Computed values

formula  space group  system  theory  result
ordered MnGa<sub>0.5</sub>Al<sub>0.5</sub>Ge  P4mm, no. 99  under biaxial strain of -2.4% in the (110) plane  r²SCAN  magnetic moment 0.7 Bohr magnetons per atom
ordered SnSTe<sub>0.5</sub>Se<sub>0.5</sub>  P3m1, no. 156  -  PBE+D3(BJ)  cell volume per atom 25 Å³ per atom
rock-salt MgS  -  under biaxial strain of +2% in the (001) plane  WC  electron effective mass 0.35 m_0
α-AlLiO<sub>2</sub>  R-3m, no. 166  under biaxial strain of -1.2% in the (0001) plane  HSE06@PBE  calculated lowest direct band-gap energy E<sub>dir</sub> 8.662 eV